Simulation summary

| Crystal | Space group | System | Theory | Remark | Result |
|---|---|---|---|---|---|
| Ti<sub>3</sub>CS | Cmcm | - | HSE06 | - | DOS within ~0.4 eV of E<sub>F</sub> 0.321 states/eV per atom |
| Sc5Te2 | Cmcm | neutral Te interstitial, 28-atom cell | HSE06 | - | DOS within ~0.4 eV of E<sub>F</sub> 0.647 states/eV per atom |
| Mn2Fe3PtNi2 | Pm | - | optPBE-vdW | - | DOS within ~0.4 eV of E<sub>F</sub> 1.101 states/eV per atom; spin polarization P close to the Fermi level -27.79 %; largest on-site spin moment 3.320 μB |
| ZnPt<sub>2</sub>Rh | Cmmm | - | BEEF-vdW | - | DOS within ~0.4 eV of E<sub>F</sub> 0.776 states/eV per atom |
| SnRhIrHf | I-4m2 | - | r²SCAN+D3(BJ)+SOC | doubtful | DOS within ~0.4 eV of E<sub>F</sub> 0.352 states/eV per atom |
| Co<sub>3</sub>Ti<sub>2</sub>Ge | P6<sub>3</sub>/mmc | - | PBEsol | - | DOS within ~0.4 eV of E<sub>F</sub> 1.157 states/eV per atom; G<sub>Hill</sub> 78.99 GPa; Young's modulus E in the Hill approximation 210.9 GPa; C<sub>11</sub> 376.2 GPa; C<sub>12</sub> 114.3 GPa; C<sub>13</sub> 139.0 GPa |
| Ni<sub>2</sub>Pt<sub>9</sub>Rh | P4/mmm | Mn substitutional on Ni, 1 in every 8 substituted | r2SCAN | - | DOS within ~0.4 eV of E<sub>F</sub> 1.165 states/eV per atom; spin polarization P close to the Fermi level -26.70 %; net μ<sub>spin</sub> per cell 25.15 μB; largest on-site spin moment 4.104 μB |
| Hf6Re2WPt3 | Cmmm | - | BEEF-vdW | - | DOS within ~0.4 eV of E<sub>F</sub> 0.556 states/eV per atom; ΔE<sub>mix</sub> vs. P4/mmm Hf<sub>2</sub>RePt and P4/mmm Hf<sub>2</sub>WPt -1.693 meV atom⁻¹ |
| CuPd<sub>2</sub>Mg | P4/mmm | neutral interstitial B, cell size N<sub>atoms</sub> = 32 | PBEsol | - | DOS within ~0.4 eV of E<sub>F</sub> 0.261 states/eV per atom |
| Cu<sub>2</sub>C<sub>3</sub>S<sub>3</sub> | P-1 | Al substitutional on C (site 1 of 3), 1 in every 12 substituted | PBEsol | - | DOS within ~0.4 eV of E<sub>F</sub> 0.239 states/eV per atom |
| SnCuPd<sub>2</sub> | P4/mmm | Ga substitutional on Sn, 1 in every 8 substituted | PBEsol | - | DOS within ~0.4 eV of E<sub>F</sub> 0.441 states/eV per atom |
| TaPt14Cu | P4/mmm | Al substituting for Pt (site 5 of 5), 7.14% Al | MN15-L | - | DOS within ~0.4 eV of E<sub>F</sub> 0.735 states/eV per atom |